Calculated properties

[vdW-DF-cx] γ-tungsten oxide (W18O49): net magnetic moment = 0.00 μB/atom
[LAK] iseite (Mn2Mo3O8): net magnetic moment = 0.00 μB/atom